Simulation summary

Calculations on a (10-10)-oriented VCo3Ni3 surface in P63/m (11.4 Å film) with r²SCAN (remark: doubtful) yield a density of states within about 0.2 eV of the Fermi level of 0.740 states/eV per atom, a spin polarisation near the Fermi level of -41.60 % and a largest spin moment on one atom of 2.109 μB.
Calculations on CoAu5 in P4/mmm with r²SCAN yield a density of states within about 0.2 eV of the Fermi level of 0.372 states/eV per atom, a spin polarisation near the Fermi level of -20.12 % and a largest spin moment on one atom of 2.176 μB.